Simulation summary

Formula  Space group  Functional  a-axis length [Å]  Lattice constant b [Å]  Cell parameter along the c axis [Å]  Density [g/cm3]  avg. NN distance r_NN [Å]  Mean separation ⟨d⟩ between niobium and its 6 closest neighbors [Å]
Nb2InLiN4  F222, #22  DFT-PBEsol  6.157  6.159  8.896  7.159  2.177  2.184